First-principles data

Compound & Symmetry & System & Method & Remark & Result \\
\hline
Al$_{8}$Mo$_{3}$ & C2/m & grain-boundary-free, perfectly rough surfaces (p = 0), orientationally averaged & PBEsol + a Boltzmann size-effect model & not checked against measurements; its bulk resistivity comes from a calculation that missed its lab check; it has a gap in HSE06, so may be no metal & 295 K resistivity of a square nanowire, 5 nm × 5 nm cross-section 1120 μΩ-cm; 295 K resistivity of a square nanowire, 10 nm × 10 nm cross-section 703 μΩ-cm; 295 K resistivity of a square nanowire, 20 nm × 20 nm cross-section 477 μΩ-cm; 295 K resistivity of a square nanowire, 50 nm × 50 nm cross-section 328 μΩ-cm \\
niobium tin carbide MAX phase & P6$_{3}$/mmc & (10$\bar{1}$0) surface orientation, [$\bar{1}$2$\bar{1}$0] transport direction, no grain boundaries, purely diffuse surface scattering & r²SCAN + a Boltzmann size-effect model & not checked against measurements; its bulk resistivity comes from a calculation that missed its lab check & 295 K resistivity of a square nanowire, 5 nm × 5 nm cross-section 31.0 μΩ-cm; 295 K resistivity of a square nanowire, 10 nm × 10 nm cross-section 22.1 μΩ-cm; 295 K resistivity of a square nanowire, 20 nm × 20 nm cross-section 17.8 μΩ-cm \\
ordered PtCd$_{0.5}$Zn$_{0.5}$ & P4/mmm & (001) surface orientation, [100] transport direction, no grain boundaries, purely diffuse surface scattering & r²SCAN + a Boltzmann size-effect model & not checked against measurements; its bulk resistivity comes from a calculation that missed its lab check & 295 K resistivity of a square nanowire, 5 nm × 5 nm cross-section 36.3 μΩ-cm; 295 K resistivity of a square nanowire, 10 nm × 10 nm cross-section 20.4 μΩ-cm; 295 K resistivity of a square nanowire, 20 nm × 20 nm cross-section 12.1 μΩ-cm \\
hcp lead & P6$_{3}$/mmc & (10$\bar{1}$1)-oriented single crystal, current in the (10$\bar{1}$1) plane at 90° to [$\bar{1}$2$\bar{1}$0], completely diffuse boundary scattering at the surfaces & r²SCAN + a Boltzmann size-effect model & not checked against measurements; the phonons aren't converged; the lattice has imaginary phonons at 295 K in one or more functionals & 295 K resistivity of a square nanowire, 5 nm × 5 nm cross-section 41.9 μΩ-cm; 295 K resistivity of a square nanowire, 10 nm × 10 nm cross-section 33.2 μΩ-cm; 295 K resistivity of a square nanowire, 20 nm × 20 nm cross-section 29.1 μΩ-cm \\
iridium & - & grain-boundary-free, perfectly rough surfaces (p = 0), orientationally averaged & r²SCAN + SOC + a Boltzmann size-effect model & not checked against measurements & 295 K resistivity of a square nanowire, 5 nm × 5 nm cross-section 13.0 μΩ-cm; 295 K resistivity of a square nanowire, 10 nm × 10 nm cross-section 9.05 μΩ-cm; 295 K resistivity of a square nanowire, 20 nm × 20 nm cross-section 7.10 μΩ-cm; 295 K resistivity of a square nanowire, 50 nm × 50 nm cross-section 5.99 μΩ-cm \\
CaAg & Cmcm & (110)-oriented single crystal, current in the (110) plane at 90° to [001], completely diffuse boundary scattering at the surfaces & r²SCAN + a Boltzmann size-effect model & not checked against measurements; its bulk resistivity comes from a calculation that missed its lab check & 295 K resistivity of a square nanowire, 5 nm × 5 nm cross-section 50.3 μΩ-cm; 295 K resistivity of a square nanowire, 10 nm × 10 nm cross-section 32.3 μΩ-cm; 295 K resistivity of a square nanowire, 20 nm × 20 nm cross-section 22.8 μΩ-cm \\
C40 NbSi2 & P6222 & (0001) top surface, current in that plane and perpendicular to [11-20], single crystal with fully diffuse surfaces & r²SCAN + a Boltzmann size-effect model & not checked against measurements; its bulk resistivity comes from a calculation that missed its lab check & 295 K resistivity of a square nanowire, 5 nm × 5 nm cross-section 78.9 μΩ-cm; 295 K resistivity of a square nanowire, 10 nm × 10 nm cross-section 58.6 μΩ-cm; 295 K resistivity of a square nanowire, 20 nm × 20 nm cross-section 48.7 μΩ-cm \\
breithauptite (nickel antimonide) & - & grain-boundary-free, perfectly rough surfaces (p = 0), orientationally averaged & r²SCAN + SOC + a Boltzmann size-effect model & not checked against measurements; its bulk resistivity comes from a calculation that missed its lab check & 295 K resistivity of a square nanowire, 5 nm × 5 nm cross-section 29.1 μΩ-cm; 295 K resistivity of a square nanowire, 10 nm × 10 nm cross-section 18.8 μΩ-cm; 295 K resistivity of a square nanowire, 20 nm × 20 nm cross-section 13.6 μΩ-cm; 295 K resistivity of a square nanowire, 50 nm × 50 nm cross-section 10.5 μΩ-cm \\
Al$_{2}$NiSc & Cmcm & (111)-oriented single crystal, current in the (111) plane at 90° to [1$\bar{1}$0], completely diffuse boundary scattering at the surfaces & r²SCAN + a Boltzmann size-effect model & not checked against measurements; its bulk resistivity comes from a calculation that missed its lab check & 295 K resistivity of a square nanowire, 5 nm × 5 nm cross-section 66.3 μΩ-cm; 295 K resistivity of a square nanowire, 10 nm × 10 nm cross-section 43.9 μΩ-cm; 295 K resistivity of a square nanowire, 20 nm × 20 nm cross-section 32.5 μΩ-cm \\
MgNi$_{2}$Sn & Fm$\bar{3}$m & grain-boundary-free, perfectly rough surfaces (p = 0), orientationally averaged & r²SCAN + SOC + a Boltzmann size-effect model & not checked against measurements; its bulk resistivity comes from a calculation that missed its lab check & 295 K resistivity of a square nanowire, 5 nm × 5 nm cross-section 26.3 μΩ-cm; 295 K resistivity of a square nanowire, 10 nm × 10 nm cross-section 17.8 μΩ-cm; 295 K resistivity of a square nanowire, 20 nm × 20 nm cross-section 13.3 μΩ-cm; 295 K resistivity of a square nanowire, 50 nm × 50 nm cross-section 10.5 μΩ-cm \\
D8m pentatungsten trisilicide & - & (001)-oriented single crystal, current in the (001) plane at 90° to [100], completely diffuse boundary scattering at the surfaces & r²SCAN + a Boltzmann size-effect model & not checked against measurements; its bulk resistivity comes from a calculation that missed its lab check & 295 K resistivity of a square nanowire, 5 nm × 5 nm cross-section 75.2 μΩ-cm; 295 K resistivity of a square nanowire, 10 nm × 10 nm cross-section 59.2 μΩ-cm; 295 K resistivity of a square nanowire, 20 nm × 20 nm cross-section 51.6 μΩ-cm \\
LuCd2 & P6/mmm & (0001) top surface, current in that plane and perpendicular to [11-20], single crystal with fully diffuse surfaces & PBEsol + a Boltzmann size-effect model & not checked against measurements; its bulk resistivity comes from a calculation that missed its lab check; the phonons aren't converged; the lattice has imaginary phonons at 295 K in one or more functionals & 295 K resistivity of a square nanowire, 5 nm × 5 nm cross-section 44.2 μΩ-cm; 295 K resistivity of a square nanowire, 10 nm × 10 nm cross-section 30.6 μΩ-cm; 295 K resistivity of a square nanowire, 20 nm × 20 nm cross-section 23.8 μΩ-cm \\
YPd & Cmcm & (110) top surface, current in that plane and perpendicular to [001], single crystal with fully diffuse surfaces & r²SCAN + a Boltzmann size-effect model & not checked against measurements; its bulk resistivity comes from a calculation that missed its lab check & 295 K resistivity of a square nanowire, 5 nm × 5 nm cross-section 82.0 μΩ-cm; 295 K resistivity of a square nanowire, 10 nm × 10 nm cross-section 52.8 μΩ-cm; 295 K resistivity of a square nanowire, 20 nm × 20 nm cross-section 38.3 μΩ-cm \\
δ-Ni$_{2}$Al$_{3}$ & - & (10$\bar{1}$0)-oriented single crystal, current in the (10$\bar{1}$0) plane at 90° to [$\bar{1}$2$\bar{1}$0], completely diffuse boundary scattering at the surfaces & r²SCAN + a Boltzmann size-effect model & not checked against measurements; its bulk resistivity comes from a calculation that missed its lab check & 295 K resistivity of a square nanowire, 5 nm × 5 nm cross-section 28.3 μΩ-cm; 295 K resistivity of a square nanowire, 10 nm × 10 nm cross-section 18.9 μΩ-cm; 295 K resistivity of a square nanowire, 20 nm × 20 nm cross-section 13.2 μΩ-cm \\
Mg & I4/mmm & (111) top surface, current in that plane and perpendicular to [10-1], single crystal with fully diffuse surfaces & r²SCAN + a Boltzmann size-effect model & not checked against measurements; in this method it relaxed into a higher symmetry; the lattice has imaginary phonons at 295 K in one or more functionals & 295 K resistivity of a square nanowire, 5 nm × 5 nm cross-section 19.1 μΩ-cm; 295 K resistivity of a square nanowire, 10 nm × 10 nm cross-section 11.3 μΩ-cm; 295 K resistivity of a square nanowire, 20 nm × 20 nm cross-section 7.30 μΩ-cm \\
gold & - & (111)-oriented single crystal, current in the (111) plane at 90° to [10$\bar{1}$], completely diffuse boundary scattering at the surfaces & r²SCAN + a Boltzmann size-effect model & not checked against measurements & 295 K resistivity of a square nanowire, 5 nm × 5 nm cross-section 19.7 μΩ-cm; 295 K resistivity of a square nanowire, 10 nm × 10 nm cross-section 11.3 μΩ-cm; 295 K resistivity of a square nanowire, 20 nm × 20 nm cross-section 6.98 μΩ-cm \\
alpha-ThSi2-type lanthanum disilicide & - & (100) surface orientation, [010] transport direction, no grain boundaries, purely diffuse surface scattering & r²SCAN + a Boltzmann size-effect model & not checked against measurements; its bulk resistivity comes from a calculation that missed its lab check & 295 K resistivity of a square nanowire, 5 nm × 5 nm cross-section 45.2 μΩ-cm; 295 K resistivity of a square nanowire, 10 nm × 10 nm cross-section 33.8 μΩ-cm; 295 K resistivity of a square nanowire, 20 nm × 20 nm cross-section 27.8 μΩ-cm \\
TiCr2 & Fd-3m & (111) top surface, current in that plane and perpendicular to [10-1], single crystal with fully diffuse surfaces & r²SCAN + a Boltzmann size-effect model & not checked against measurements; its bulk resistivity comes from a calculation that missed its lab check & 295 K resistivity of a square nanowire, 5 nm × 5 nm cross-section 41.0 μΩ-cm; 295 K resistivity of a square nanowire, 10 nm × 10 nm cross-section 27.3 μΩ-cm; 295 K resistivity of a square nanowire, 20 nm × 20 nm cross-section 20.4 μΩ-cm \\
fcc lithium & - & (111) surface orientation, [10$\bar{1}$] transport direction, no grain boundaries, purely diffuse surface scattering & r²SCAN + a Boltzmann size-effect model & not checked against measurements & 295 K resistivity of a square nanowire, 5 nm × 5 nm cross-section 26.3 μΩ-cm; 295 K resistivity of a square nanowire, 10 nm × 10 nm cross-section 17.7 μΩ-cm; 295 K resistivity of a square nanowire, 20 nm × 20 nm cross-section 13.2 μΩ-cm \\
Ca$_{2}$MgPd$_{2}$ & Immm & grain-boundary-free, perfectly rough surfaces (p = 0), orientationally averaged & r²SCAN + SOC + a Boltzmann size-effect model & not checked against measurements; its bulk resistivity comes from a calculation that missed its lab check & 295 K resistivity of a square nanowire, 5 nm × 5 nm cross-section 36.9 μΩ-cm; 295 K resistivity of a square nanowire, 10 nm × 10 nm cross-section 22.2 μΩ-cm; 295 K resistivity of a square nanowire, 20 nm × 20 nm cross-section 14.7 μΩ-cm; 295 K resistivity of a square nanowire, 50 nm × 50 nm cross-section 10.1 μΩ-cm \\
dinickel silicide & Pnma & (111)-oriented single crystal, current in the (111) plane at 90° to [1$\bar{1}$0], completely diffuse boundary scattering at the surfaces & r²SCAN + a Boltzmann size-effect model & not checked against measurements; its bulk resistivity comes from a calculation that missed its lab check & 295 K resistivity of a square nanowire, 5 nm × 5 nm cross-section 44.4 μΩ-cm; 295 K resistivity of a square nanowire, 10 nm × 10 nm cross-section 31.9 μΩ-cm; 295 K resistivity of a square nanowire, 20 nm × 20 nm cross-section 25.6 μΩ-cm \\
LaOs2Si2 & I4/mmm & (111) top surface, current along [1-10], single crystal with fully diffuse surfaces & r²SCAN + a Boltzmann size-effect model & not checked against measurements; its bulk resistivity comes from a calculation that missed its lab check & 295 K resistivity of a square nanowire, 5 nm × 5 nm cross-section 69.4 μΩ-cm; 295 K resistivity of a square nanowire, 10 nm × 10 nm cross-section 48.3 μΩ-cm; 295 K resistivity of a square nanowire, 20 nm × 20 nm cross-section 37.3 μΩ-cm \\
MgAlSi & Pnma & (011) top surface, current along [100], single crystal with fully diffuse surfaces & r²SCAN + a Boltzmann size-effect model & not checked against measurements; its bulk resistivity comes from a calculation that missed its lab check & 295 K resistivity of a square nanowire, 5 nm × 5 nm cross-section 139 μΩ-cm; 295 K resistivity of a square nanowire, 10 nm × 10 nm cross-section 87.5 μΩ-cm; 295 K resistivity of a square nanowire, 20 nm × 20 nm cross-section 61.1 μΩ-cm \\
δ-Pd$_{2}$Al$_{3}$ & P$\bar{3}$m1 & (10$\bar{1}$1)-oriented single crystal, current in the (10$\bar{1}$1) plane at 90° to [$\bar{1}$2$\bar{1}$0], completely diffuse boundary scattering at the surfaces & r²SCAN + a Boltzmann size-effect model & not checked against measurements; its bulk resistivity comes from a calculation that missed its lab check & 295 K resistivity of a square nanowire, 5 nm × 5 nm cross-section 47.7 μΩ-cm; 295 K resistivity of a square nanowire, 10 nm × 10 nm cross-section 27.3 μΩ-cm; 295 K resistivity of a square nanowire, 20 nm × 20 nm cross-section 16.9 μΩ-cm \\
MoNi$_{3}$ & Pmmn & (110) top surface, in-plane current perpendicular to [001], single crystal, fully diffuse surfaces, setting with a < b & r²SCAN + a Boltzmann size-effect model & not checked against measurements; its bulk resistivity comes from a calculation that missed its lab check & 295 K resistivity of a square nanowire, 5 nm × 5 nm cross-section 40.7 μΩ-cm; 295 K resistivity of a square nanowire, 10 nm × 10 nm cross-section 32.7 μΩ-cm; 295 K resistivity of a square nanowire, 20 nm × 20 nm cross-section 28.4 μΩ-cm \\
C14 ReBe$_{2}$ & - & grain-boundary-free, perfectly rough surfaces (p = 0), orientationally averaged & RPBE + a Boltzmann size-effect model & not checked against measurements; its bulk resistivity comes from a calculation that missed its lab check & 295 K resistivity of a square nanowire, 5 nm × 5 nm cross-section 37.1 μΩ-cm; 295 K resistivity of a square nanowire, 10 nm × 10 nm cross-section 26.9 μΩ-cm; 295 K resistivity of a square nanowire, 20 nm × 20 nm cross-section 21.8 μΩ-cm; 295 K resistivity of a square nanowire, 50 nm × 50 nm cross-section 19.0 μΩ-cm \\
orthorhombic nickel monosilicide & Pnma & (011) surface orientation, [100] transport direction, no grain boundaries, purely diffuse surface scattering & r²SCAN + a Boltzmann size-effect model & not checked against measurements; its bulk resistivity comes from a calculation that missed its lab check & 295 K resistivity of a square nanowire, 5 nm × 5 nm cross-section 20.9 μΩ-cm; 295 K resistivity of a square nanowire, 10 nm × 10 nm cross-section 15.3 μΩ-cm; 295 K resistivity of a square nanowire, 20 nm × 20 nm cross-section 12.2 μΩ-cm \\
CaCu$_{4}$In & F$\bar{4}$3m & grain-boundary-free, perfectly rough surfaces (p = 0), orientationally averaged & RPBE + a Boltzmann size-effect model & not checked against measurements; its bulk resistivity comes from a calculation that missed its lab check & 295 K resistivity of a square nanowire, 5 nm × 5 nm cross-section 40.0 μΩ-cm; 295 K resistivity of a square nanowire, 10 nm × 10 nm cross-section 27.4 μΩ-cm; 295 K resistivity of a square nanowire, 20 nm × 20 nm cross-section 21.0 μΩ-cm; 295 K resistivity of a square nanowire, 50 nm × 50 nm cross-section 17.3 μΩ-cm \\
Cu$_{2}$Cd Laves phase & P6$_{3}$/mmc & (0001) surface orientation, [11$\bar{2}$0] transport direction, no grain boundaries, purely diffuse surface scattering & r²SCAN + a Boltzmann size-effect model & not checked against measurements; its bulk resistivity comes from a calculation that missed its lab check & 295 K resistivity of a square nanowire, 5 nm × 5 nm cross-section 18.5 μΩ-cm; 295 K resistivity of a square nanowire, 10 nm × 10 nm cross-section 12.7 μΩ-cm; 295 K resistivity of a square nanowire, 20 nm × 20 nm cross-section 9.63 μΩ-cm \\
Ti$_{3}$B$_{4}$ & Immm & grain-boundary-free, perfectly rough surfaces (p = 0), orientationally averaged & PBEsol + a Boltzmann size-effect model & not checked against measurements; its bulk resistivity comes from a calculation that missed its lab check & 295 K resistivity of a square nanowire, 5 nm × 5 nm cross-section 47.6 μΩ-cm; 295 K resistivity of a square nanowire, 10 nm × 10 nm cross-section 30.8 μΩ-cm; 295 K resistivity of a square nanowire, 20 nm × 20 nm cross-section 22.2 μΩ-cm; 295 K resistivity of a square nanowire, 50 nm × 50 nm cross-section 17.2 μΩ-cm \\
CrB-type tantalum monoboride & - & (011)-oriented single crystal, current in the (011) plane at 90° to [100], completely diffuse boundary scattering at the surfaces & r²SCAN + a Boltzmann size-effect model & not checked against measurements; its bulk resistivity comes from a calculation that missed its lab check & 295 K resistivity of a square nanowire, 5 nm × 5 nm cross-section 31.6 μΩ-cm; 295 K resistivity of a square nanowire, 10 nm × 10 nm cross-section 19.9 μΩ-cm; 295 K resistivity of a square nanowire, 20 nm × 20 nm cross-section 13.9 μΩ-cm \\
SrAg2Ge2 & I4/mmm & (101) top surface, current in that plane and perpendicular to [010], single crystal with fully diffuse surfaces & r²SCAN + a Boltzmann size-effect model & not checked against measurements; its bulk resistivity comes from a calculation that missed its lab check & 295 K resistivity of a square nanowire, 5 nm × 5 nm cross-section 32.4 μΩ-cm; 295 K resistivity of a square nanowire, 10 nm × 10 nm cross-section 21.3 μΩ-cm; 295 K resistivity of a square nanowire, 20 nm × 20 nm cross-section 15.6 μΩ-cm \\